Within transition-state theory on optB88-vdW//r²SCAN+rVV10, the reaction O-H* + Mo(NMe2)4 → O-Mo(NMe2)3* + HNMe2 (Mo(NMe2)4 = tetrakis(dimethylamido)molybdenum) at a full inhibitor layer of (dimethylamino)trimethylsilane (bound by SiMe3(NMe2) + H* → SiC3H9* + C2H7N; 2.8 per nm²), less one molecule per cell, on amorphous SiO2 with 4.1 OH per nm² (1.45 nm² cell, gas at 10 Pa) (remark: not checked against measurements; its electronic state is in doubt; one patch of a glass that a learned potential made; the slab has a lower form; with estimated vibrations) is found to have a Arrhenius activation energy of desorption of the gaseous product (250 °C) of 0.65 eV and a log10 of the rate constant of desorption of the gaseous product in s⁻¹ (250 °C) of 12.7.